First-principles data

formula	symmetry	system	theory	remark	isotropic ⁵⁵Mn hyperfine coupling a [MHz]	axial ⁵⁵Mn hyperfine coupling b (A∥ = a + 2b) [MHz]
β-Si3N4	-	Mn incorporated on the Si sublattice, charge -1, spin 2, about Cs symmetry, nucleus: Mn with 4 N at 1.85 to 1.93 Å, part of the defect and with the most spin	r2SCAN on HSE06 geometries	transition-metal guests' couplings missed their lab check; the orbital term is left out, and may be large	-80.0	-28.8
monoclinic HfO2	#14	Mn incorporated on the Hf sublattice, charge -2, spin 5/2, about C1 symmetry, nucleus: Mn with 7 O at 2.09 to 2.44 Å, part of the defect and with the most spin	PBEsol on HSE06 geometries	transition-metal guests' couplings missed their lab check; the orbital term is left out, and may be large	-139	-0.64
InGaZnO4	#10	Mn incorporated on the Ga sublattice, Ga and Zn ordered in rows, charge 0, spin 2, about Cs symmetry, nucleus: Mn with 5 O at 1.90 to 1.97 Å, part of the defect and with the most spin	DFT-HSE06	transition-metal guests' couplings missed their lab check; the orbital term is left out, and may be large	-132	-33.2
hexagonal GaN	-	Mn incorporated on the Ga sublattice, charge +2, spin 1, about C3v symmetry, nucleus: Mn with 4 N at 1.81 Å, part of the defect and with the most spin	DD-PBE0 on HSE06 geometries	transition-metal guests' couplings missed their lab check; the orbital term is left out, and may be large	-77.5	2.58